Simulation summary

In2Hf2O7 (space group C2/m) / DFT-PBEsol / volume: 14.9 Å³/atom